First-principles data

Formula, Symmetry, Functional, Remark, Result
triclinic Ba3Ni6V2O8(AsO4)4, P1, r2SCAN+U, -, elastic constant (C11) 188 GPa; elastic constant (C12) 41.4 GPa; elastic constant (C13) 75.3 GPa; elastic constant (C22) 66.3 GPa; elastic constant (C23) 44.9 GPa; elastic constant (C33) 180 GPa
monoclinic Ti4AsTe5, C2/m, r2SCAN, -, shear modulus 36.3 GPa; Young's modulus 88.7 GPa; Poisson ratio 0.22; density 6.16 g/cm³; hydrostatic bulk modulus 53.0 GPa; universal anisotropy index 0.23
rhombohedral Cs4La3AcTe8, R-3m, r2SCAN+rVV10, -, "electrons per atom (filled shells, Cs 5p) 6.0; band centre from the valence band top (filled shells, Cs 5p) -8.18 eV; electrons per atom (filled shells, La 5d) 1.8; electrons per atom (filled shells, La 4f) 0.2; band centre from the valence band top (filled shells, La 4f) -0.61 eV; electrons per atom (filled shells, Ac 6d) 1.9"
RbInS2, I4/mcm, r2SCAN+rVV10, -, quadrupole coupling size (In) 124 MHz; highest NQR line (In) 20.7 MHz; field gradient Vzz (S) -10.2 ×10²¹ V/m²; field gradient's asymmetry (S) 0.57; quadrupole coupling size (S) 17.1 MHz; highest NQR line (S) 8.97 MHz
monoclinic Rh2IrGe4, C2/m, r2SCAN, -, elastic constant (C11) 212 GPa; elastic constant (C12) 98.9 GPa; elastic constant (C13) 78.0 GPa; elastic constant (C22) 162 GPa; elastic constant (C23) 117 GPa; elastic constant (C33) 246 GPa
orthorhombic Ni5Sn, Cmmm, r2SCAN, "metallic, and in good metals electrons carry most of the heat", bulk over shear modulus 2.42; longitudinal sound speed 5.52 km/s; transverse sound speed 2.85 km/s; mean sound speed 3.19 km/s; Debye temperature 416 K; minimum lattice thermal conductivity 1.2 W/(m K)
Y6Ni2Zn, Immm, r2SCAN, -, absorption of a small sphere in water (400 to 700 nm) 19 μm²/μm³; absorption of a small sphere in water (700 to 1350 nm) 5.3 μm²/μm³
monoclinic NaSc(SO4)2, C2/m, r2SCAN, -, electron density of states mass 4.5 m_e; effective density of conduction states at 300 K 2.4e+20 per cm³; distance to the next conduction band 0.26 eV; hole mass 3.5 m_e; hole density of states mass 5.5 m_e; effective density of valence states at 300 K 3.3e+20 per cm³
monoclinic Au5Sn2Ge2, C2/m, r2SCAN, -, absorption of a small sphere in water (400 to 700 nm) 13 μm²/μm³; absorption of a small sphere in water (700 to 1350 nm) 3.6 μm²/μm³
monoclinic CrMn4Ga, C2/m, r2SCAN, "metallic, and in good metals electrons carry most of the heat", bulk over shear modulus 1.50; longitudinal sound speed 5.00 km/s; transverse sound speed 2.97 km/s; mean sound speed 3.29 km/s; Debye temperature 401 K; minimum lattice thermal conductivity 1.0 W/(m K)
orthorhombic NaLiMoO4, Cmcm, r2SCAN + SOC, -, valence spin splitting 0.00 meV; valence spin splitting coefficient α 0.00 eV Å; conduction spin splitting 0.00 meV; conduction spin splitting coefficient α 0.00 eV Å
Y5Tc2O12, C2/m, HSE06, -, calculated least direct gap 1.32 eV
orthorhombic Er3O2F5, Pnma, r2SCAN shifted to the HSE06 gap, 4f levels left out, onset of direct absorption at 1 per μm 8.01 eV; calculated onset above band gap 0.52 eV; onset of direct absorption at 10 per μm 8.42 eV; direct absorption at 589 nm 0.00 per μm; efficiency of an ideal solar cell 0.5 μm thick by direct absorption 0.0 %
monoclinic Er5Mo2O12, C2, r2SCAN+U, -, energy of formation -3.41 eV/atom
orthorhombic Y4IrCu3, Pmm2, r2SCAN, -, interband ε2 (0.5 eV) 71; interband ε2 (0.75 eV) 52; interband ε2 (1 eV) 37; interband ε2 (1.25 eV) 29; interband ε2 (1.5 eV) 23; interband ε2 (2 eV) 14
monoclinic Cs2AmS3, C2/m, HSE06, -, calculated least direct gap 0.56 eV
Sc4Mg3Co2, P2/m, r2SCAN, -, elastic constant (C11) 76.0 GPa; elastic constant (C12) 38.2 GPa; elastic constant (C13) 44.3 GPa; elastic constant (C22) 92.8 GPa; elastic constant (C23) 40.0 GPa; elastic constant (C33) 78.7 GPa
tetragonal K2AgCaF6, P4/mmm, r2SCAN, -, mean spins with what they induce (Ag) 0.95 μB
triclinic Ca3C3Se, P1, r2SCAN, -, elastic constant (C44) 64.8 GPa; elastic constant (C55) 28.1 GPa; elastic constant (C66) 7.6 GPa; elastic constant (C14) 0.4 GPa; elastic constant (C15) -9.7 GPa; elastic constant (C16) -10.8 GPa
BaNiCuAs2, I-4m2, r2SCAN, -, field gradient Vzz (As) 4.91 ×10²¹ V/m²; field gradient's asymmetry (As) 0.46; quadrupole coupling size (As) 36.9 MHz; highest NQR line (As) 19.1 MHz
triclinic Sr2Te2S5, P-1, r2SCAN+rVV10, -, elastic constant (C24) 10.0 GPa; elastic constant (C25) -5.4 GPa; elastic constant (C26) 3.8 GPa; elastic constant (C34) 9.9 GPa; elastic constant (C35) -5.1 GPa; elastic constant (C36) -0.5 GPa
monoclinic NaLiMoF6, C2/c, r2SCAN+U, -, mean Bader basin volume (Na) 8.3 Å³; mean Bader basin volume (Li) 2.9 Å³; mean Bader basin volume (Mo) 10.6 Å³; mean Bader basin volume (F) 15.5 Å³
trigonal CrHfSnO6, P-31c, r2SCAN+U, -, "electrons per atom (filled shells, Cr 3d) 3.9; band centre from the valence band top (filled shells, Cr 3d) -3.13 eV; electrons per atom (filled shells, Hf 5d) 1.7; band centre from the valence band top (filled shells, Hf 5d) -3.81 eV; electrons per atom (filled shells, Sn 5s) 0.6; band centre from the valence band top (filled shells, Sn 5s) -7.16 eV"
orthorhombic K2PbCu(NO2)6, Fmmm, r2SCAN+U, -, energy of formation -0.72 eV/atom